Simulation summary

Compound; Space group; System; Functional; Calculated HOMO-LUMO gap [eV]
CdAl4P4Se; R3m; neutral missing P atom (site 3 of 4), supercell of 40 atoms; DD-r2SCANH; 0.000